Computed values

Within r2SCAN, a neutral N vacancy in Hf3Al3N [Fd-3m] (N-rich) is found to have an E_f of 3.7 eV.
Within r²SCAN+rVV10, a neutral tellurium vacancy (V_Te) in PbSnTe₂ [P4/mmm] (Te-rich) is found to have an E_f of 2.3 eV.
Within HSE06, a neutral oxygen vacancy (V_O) in Ba₃Ga₃NbSi₂O₁₄ [P321] (O-rich) is found to have an E_f of 4.6 eV.
A neutral iron vacancy (V_Fe) in Ta₃MnFe₈ [P3m1] (Fe-rich) was studied in r2SCAN, where its E_f equals 1.9 eV.
Within r2SCAN, a neutral magnesium vacancy (V_Mg) in Mg₃RhSn [Cmcm] (Mg-rich) is found to have an E_f of 0.9 eV.
Within r²SCAN+rVV10, a neutral selenium vacancy (V_Se) in YBi₂Cu₂O₄Se₂ [I4/mmm] (Se-rich) is found to have an E_f of 1.9 eV.
Within r2SCAN, a neutral Bi vacancy in BaPdBi [P-6m2] (Bi-rich) is found to have an E_f of 2.3 eV.
Within r²SCAN+U, a neutral O vacancy in 6H-SrMnO3 [P63/mmc] (O-rich) is found to have an E_f of 2.3 eV.
A neutral Hg vacancy in HgGa4Sb4Te [R3m] (Hg-rich) was studied in r²SCAN+rVV10, where its E_f equals 0.6 eV.
Within r2SCAN, a neutral oxygen vacancy (V_O) in double perovskite La₂CoIrO₆ (O-rich) is found to have an E_f of 3.8 eV.
A neutral oxygen vacancy (V_O) in Sr₂Bi₂O₅ [Pnma] (O-rich) was studied in r2SCAN, where its E_f equals 3.0 eV.
A neutral oxygen vacancy (V_O) in CuTaO₃ [C2/m] (O-rich) was studied in r2SCAN, where its E_f equals 5.0 eV.